Simulation summary

## AgHg2InSe2S2 (Cm)
DFT (r2SCAN) results
formation energy: -0.38 eV/atom